Computed values

Compound	Space group	Functional	Magnetic moment [μB per atom]
BiSb2Te3	P-3m1	r²SCAN+rVV10	0.00
barium gallium oxide (Ba5Ga6O14)	Cmc21	r2SCAN	0.00
zirconium titanium oxide (Zr15TiO32)	P1	r²SCAN0	0.00
gallium aluminum antimonide (GaAlSb2)	P-4m2	r²SCAN+rVV10	0.00